When the reaction Hhfac → hfac* + H* (by O-H scission, opening one of the surface's Si-O bonds; Hhfac = hexafluoroacetylacetone (enol)) on amorphous SiO2 with 4.1 OH per nm² (1.45 nm² cell) is calculated with HSE06-D3(BJ)//r²SCAN+rVV10 (remark: r2SCAN+rVV10 missed its lab check on barriers; one patch of a glass that a learned potential made; the slab has a lower form), the surface reaction barrier starting from the adsorbed state is 1.17 eV and the transition-state energy relative to the separated reactants is 0.33 eV.
When a C atom (in C3H9Si; bonded to 3 H and Si; one of 3 alike) of the adsorbed product of the step SiMe3(NMe2) → SiMe3* + NMe2* on bare Ru(0001) (coverage 0.99 per nm²) is calculated with r²SCAN ΔSCF on r²SCAN+rVV10 geometries (remark: its lab check passed, but had no case like this; the product may have lower forms), the C 1s core-level binding energy relative to E$_F$ (calibrated against one experimental peak) is 283.37 eV.